## ordered W0.5Mo0.5Si2 [Cmme], (110) face, 7.9 Å film
PW91 results
electronic DOS in a window of about ±0.2 eV centered on the Fermi energy: 0.455 states/eV per atom

## NiAs-type IrSn [P63/mmc]
DFT (PBEsol) results
electronic DOS in a window of about ±0.2 eV centered on the Fermi energy: 0.406 states/eV per atom
avg. Fermi velocity v_F: 7.535 10⁵ m/s

## ordered Ta0.6Nb0.4 [C2/m]
DFT-LDA results
electronic DOS in a window of about ±0.2 eV centered on the Fermi energy: 1.327 states/eV per atom

## SnAgLi2 [F-43m], (110) face, 9.3 Å film
DFT (PBEsol) results
electronic DOS in a window of about ±0.2 eV centered on the Fermi energy: 0.404 states/eV per atom

## RuWN2 [P3m1]
DFT-LDA results
electronic DOS in a window of about ±0.2 eV centered on the Fermi energy: 0.550 states/eV per atom
avg. Fermi velocity v_F: 3.823 10⁵ m/s

## PtCo2Fe [Pmmm]
DFT (PBE) results
electronic DOS in a window of about ±0.2 eV centered on the Fermi energy: 0.938 states/eV per atom
avg. Fermi velocity v_F: 3.049 10⁵ m/s
DOS spin polarization near E_F: -62.65 %
max. atomic spin moment m_s: 2.671 Bohr magnetons

## In4Au [Ccce]
DFT (PBEsol) results
electronic DOS in a window of about ±0.2 eV centered on the Fermi energy: 0.380 states/eV per atom

## PdPtSi2 [P2_1/m]
rev-vdW-DF2 results
electronic DOS in a window of about ±0.2 eV centered on the Fermi energy: 0.248 states/eV per atom

## Au4Mn [I4/m], (110) face, 9.1 Å film
DFT (PBEsol) results
electronic DOS in a window of about ±0.2 eV centered on the Fermi energy: 0.374 states/eV per atom
DOS spin polarization near E_F: -24.69 %

## RuRhAl2, (110) film, about 10 Å thick, with Si for the outermost Al
WC results
electronic DOS in a window of about ±0.2 eV centered on the Fermi energy: 0.451 states/eV per atom

## AlB2-type NbB2, (11-20) face, 6.2 Å film
WC results
remark: doubtful
electronic DOS in a window of about ±0.2 eV centered on the Fermi energy: 0.213 states/eV per atom

## HfTiCN [R3m]
DFT (PBE) results
electronic DOS in a window of about ±0.2 eV centered on the Fermi energy: 0.293 states/eV per atom
avg. Fermi velocity v_F: 6.759 10⁵ m/s